ScInGaAl2N5 (space group C2221) | r2SCAN meta-GGA | mixing enthalpy with respect to I$\bar{4}$m2 In$_2$GaAl$_2$N$_5$ and I$\bar{4}$m2 Sc$_2$GaAl$_2$N$_5$: -8.882 meV/atom